{"formula": "Fe3Mn", "sg": "P63/mmc, #194", "xc": "HSE06", "calculated band gap [eV]": 0.00}
{"formula": "CsLuSeTe", "sg": "R3m, #160", "xc": "rSCAN", "calculated band gap [eV]": 1.81}
{"formula": "SrCaO2", "sg": "I41/amd", "xc": "HSE06", "calculated band gap [eV]": 5.01}
{"formula": "NiTaZn", "sg": "P63/mmc, #194", "xc": "HISS", "calculated band gap [eV]": 0.00}
{"formula": "AgBa2FO2", "sg": "R-3m, #166", "xc": "LDA+U", "remark": "doubtful: differences from other cells or methods may come from unequal k-meshes, smearings or other settings", "calculated band gap [eV]": 2.67}
{"formula": "Al2As3In2Sb", "sg": "Cm, #8", "xc": "r²SCAN+D3(BJ)+SOC", "calculated band gap [eV]": 0.73}
{"formula": "SrPtAgGe2", "sg": "I-4m2", "xc": "MN15-L", "calculated band gap [eV]": 0.00}
{"formula": "Al2NP", "sg": "Pmc21, #26", "xc": "WC", "calculated band gap [eV]": 0.53}